DFT results

When gaseous V(SiH3)3 (name: tris(silyl)vanadium) is calculated with ωB97M-V//ωB97X-D3(BJ), the change in the anion's energy on relaxing from the neutral's geometry (the anion is rearranged) is -1.64 eV.